formula & symmetry & system & functional & remark & result \\
\hline
IrAsTe & P213 & - & PBEsol & - & calculated max. energy gap near EF 0.712 eV; calculated energy of the lowest unoccupied state relative to the highest occupied state 0.712 eV \\
Co3Ga2Ge & Cmmm & Al substituting for Ge, 1 in 4 & PBEsol+DMFT & - & largest local d moment surviving at long times in the paramagnet 0.302 μ_B; max. d-shell μ_inst 1.370 μ_B \\
CdZn2S3 & P31m & (10-10) surface, 5.8 Å film & r²SCAN & - & electron affinity 3.47 eV \\
NbIr7 & Fm-3m & neutral Ir vacancy (next to 10 Ir and 2 Nb), 32-atom cell & PBEsol & - & density of states within about 0.4 eV of the Fermi energy 0.799 states/eV per atom \\
Al5Si & P31m & Sb substituting for Si, 1 in 12 & r²SCAN & - & density of states within about 0.4 eV of the Fermi energy 0.403 states/eV per atom \\
SrZn2Al5 & Immm & Tl substituting for Al (7-fold site), 1 in 20 & r2SCAN+D4+SOC & - & density of states within about 0.4 eV of the Fermi energy 0.258 states/eV per atom \\
Cu3AgSi2S2Se4 & P1 & - & PBEsol & - & volume 19.8 Å³ per atom \\
JBW-type silica & - & neutral Si-site vacancy (V(Si)) (site 2 of 2), 36-atom supercell & r2SCAN+D4 & - & total magnetic moment per cell 4 μ_B; highest spin moment of any atom 0.757 μ_B \\
Na2AcBiSe4 & P2/m & neutral Se vacancy (next to 1 Ac, 2 Bi and 3 Na), 32-atom cell, from the pure elements & HSE06 & doubtful: it includes the strain energy of another functional's geometry & defect formation enthalpy ΔHf 2.64 eV \\
CsAgBiCl6 & C2 & - & r²SCAN & - & minimum nearest-neighbour distance 2.470 Å \\
PdCuF6 & R-3 & Au replacing Cu (Au(Cu)), 1 in every 4 substituted & r²SCAN & - & unit cell dimension a 4.972 Å; length of lattice vector c 13.86 Å; mean distance between the dopant and its 6 nearest neighbours 2.128 Å; change in average atomic volume 3.068 % \\
HfNb5C4 & C2/m & - & r²SCAN & - & E_form -0.70 eV per atom \\
AgCrTiS4 & I212121 & Te replacing S (Te(S)) (next to 1 Ag, 2 Cr and 1 Ti), 1 in every 16 substituted & HSE06 & - & calculated max. energy gap near EF 0.494 eV; calculated energy of the lowest unoccupied state relative to the highest occupied state 0.494 eV; total magnetic moment per cell 12 μ_B; highest spin moment of any atom 2.944 μ_B \\
L12 ZrRh3 & Pm-3m & Na substituting for Zr, 1 in 8 & PBEsol+DMFT & - & largest local d moment surviving at long times in the paramagnet 0.098 μ_B; max. d-shell μ_inst 1.250 μ_B \\
Pd3Ni5Ge4 & Pm & Cu replacing Pd (Cu(Pd)) (site 1 of 3), 1 in every 6 substituted & PBEsol & - & density of states within about 0.4 eV of the Fermi energy 0.486 states/eV per atom \\
SnGe3Se8 & C2 & P substituting for Se (site 4 of 4), 1 in 24 & HSE06 & - & substitution energy 1.69 eV \\
TiIrZn2 & F-43m & (110) surface, thickness t = 6.5 Å & r²SCAN & doubtful: the cell's symmetry or starting geometry may have kept it from a lower structure & density of states within about 0.2 eV of the Fermi energy 0.761 states/eV per atom \\
Ca2Au2Zn & P4/mbm & - & PBEsol & without LO-TO splitting & highest phonon wavenumber at q = 0 (without LO–TO splitting) 240 cm^-1 \\
CaNi2SiAs & I4mm & (100) surface, thickness t = 7.9 Å & r²SCAN & - & calculated band gap 0.00 eV \\
Sc2HfCu & - & (110) film, about 9 Å thick (on the ordered crystal's own axes), with Mn for the outermost Cu & HISS & - & calculated band gap 0.00 eV \\
Li2CaAg2P2 & R-3m & (10-11) surface, thickness t = 3.6 Å & HSE06 & - & calculated minimum vertical band gap 0.529 eV \\
Sc3GaO & P63/mmc & (10-10) surface, 21.0 Å film & PBEsol & - & density of states within about 0.2 eV of the Fermi energy 1.023 states/eV per atom \\
ZrNb4Mn5 & P4/mmm & - & WC & - & density of states within about 0.2 eV of the Fermi energy 0.577 states/eV per atom \\
MoRu2Si & P4/mmm & - & r2SCAN+SOC & - & density of states within about 0.2 eV of the Fermi energy 0.533 states/eV per atom; Fermi velocity averaged over the Fermi surface 5.568 10⁵ m/s \\